Simulation summary

1. reaction Hf(N(CH3)2)CpN* + H* → HfCpN* + HN(CH3)2* on Hf/N-terminated HfN(100): harmonic transition-state theory on optB88-vdW//rev-vdW-DF2 (remark: the same calculation in rev-vdW-DF2 missed its lab check on barriers; the saddle is only one stage's, and another may be higher; DFT didn't follow the whole path) log10 of the forward rate constant in s⁻¹ at 200 °C, per site at unit coverages -11.4, log10 of the forward rate constant in s⁻¹ at 300 °C, per site at unit coverages -7.0, log10 of the forward rate constant in s⁻¹ at 400 °C, per site at unit coverages -3.8, log10 of the backward rate constant in site⁻¹ s⁻¹ at 300 °C and unit coverages 6.8
2. amorphous indium gallium oxide with an atomic In:Ga ratio of 1:1, O atom (neighbours Ga at 1.91 Å (which has 5 O), Ga at 1.93 Å (5 O), In at 2.31 Å (5 O), In at 2.50 Å (6 O); 2.71 Å from the defect) at interstitial H (charge -1; as H on metal; nearest metals In at 1.8 Å, In at 2.1 Å, Ga at 2.7 Å, In at 3.2 Å and Ga at 3.4 Å): LAK ΔSCF on r2SCAN geometries (remark: not checked against measurements; a learned potential made the glass; usually not the lowest form at this charge; includes a lasting rearrangement of the glass; without the cell's charged background, about 0.2 eV higher per unit of positive charge) E_B(O 1s) − ⟨E_B(O 1s, defect-free film)⟩ -0.07 eV